{"formula": "cubic boron nitride", "case": "C(B)–H(i) center, charge 0, C3v symmetry, atom: the defect's H, with 1 C and 1 N as neighbours", "xc": "r2SCAN", "angle at the hydrogen atom between its bonds to C and N [degrees]": 179}